compound & space group & functional & energy separation between spin-up and spin-down conduction band minima from one-shot GW on HSE06 with spin-orbit interaction [eV] & QP band gap E$_g$ (G0W0/HSE06, with SOC) [eV] & energy of the lowest unoccupied d state above the CBM (G0W0 on HSE06, with SOC) [eV] \\
\hline
HgNi3O4 & R-3m & spin-polarised G0W0 from HSE06 (with r2SCAN+U's spin-orbit coupling added) & 0.00 & 1.48 & 3.39 \\
NiN$_2$O$_2$F$_4$ & No. 58 & spin-polarised G0W0 from HSE06 (with r2SCAN+U's spin-orbit coupling added) & 0.04 & 3.73 & 4.39 \\
Cu$_2$LaO$_4$ & No. 15 & spin-polarised G0W0 from HSE06 (with r2SCAN+U's spin-orbit coupling added) & 0.05 & 2.16 & 0.00 \\
CaCuO2 & P4/mmm & spin-polarised G0W0 from HSE06 (with r2SCAN+U's spin-orbit coupling added) & 0.00 & 3.22 & 0.26 \\